First-principles data

With r²SCAN+U+rVV10 shifted to the HSE06 gap, we obtain for Mg2NiI6 (P-31m, no. 162) an onset of direct absorption at 1 per μm of 2.93 eV, a computed onset above band gap of 0.06 eV, an onset of direct absorption at 10 per μm of 3.05 eV, a direct absorption at 589 nm of 0.00 per μm and an efficiency of an ideal solar cell 0.5 μm thick by direct absorption of 5.4 %.

Calculations on SrIrCuGa (R3m) with r2SCAN meta-GGA yield a shear modulus of 27.3 GPa, a Young's modulus of 73.2 GPa, a Poisson ratio of 0.34, a density of 8.02 g/cm³, a hydrostatic bulk modulus of 71.2 GPa and a universal anisotropy index of 2.0.

Calculations on Ca6As2N (P2_1/c, no. 14) with r²SCAN+rVV10 yield a states at the Fermi level per eV per atom of its element (Ca 3d) of 0.058, a states at the Fermi level per eV per atom of its element (As 4s) of 0.002, a states at the Fermi level per eV per atom of its element (As 4p) of 0.021 and a states at the Fermi level per eV per atom of its element (N 2p) of 0.010.

Calculations on Tutton's salt Cs2Fe(SO4)2·6H2O with r²SCAN+U yield a bulk modulus of 26 GPa.